Simulation summary

Y4IrTe3 in Cmmm / OFR2 (remark: doubtful: it includes the strain energy of another functional's geometry) / formation energy -1.33 eV per atom
InGaSbAs in Cm / r2SCAN / shortest Ga–X distance (X in the first shell) 2.474 Å / longest Ga–neighbour distance in the first coordination sphere 2.721 Å